Simulation summary

With PBEsol on HSE06 geometries, we obtain for Hf on Ga's site with added H (charge +2; 2.3 Å into the amorphous InGaZnO4 from the interface; nearest its centre are O at 1.1 Å, H at 1.4 Å and Hf at 1.4 Å) in a stack of amorphous InGaZnO4 capped with amorphous HfO2 (remark: atoms' shifts narrowly missed their lab check; one small model of the interface; includes a wider rearrangement of the stack) an initial-state contribution to the defect-induced In 3d binding-energy shift of an atom 2.9 Å from the defect's center of 0.37 eV, an initial-state contribution to the defect-induced O 1s binding-energy shift of an atom 3.2 Å from the defect's center of 0.23 eV, an initial-state contribution to the defect-induced In 3d binding-energy shift of an atom 3.3 Å from the defect's center of 0.41 eV, an initial-state contribution to the defect-induced Zn 2p binding-energy shift of an atom 3.3 Å from the defect's center of 0.58 eV, an initial-state contribution to the defect-induced In 3d binding-energy shift of an atom 3.5 Å from the defect's center of 0.51 eV and an initial-state contribution to the defect-induced O 1s binding-energy shift of an atom 3.5 Å from the defect's center of 0.39 eV.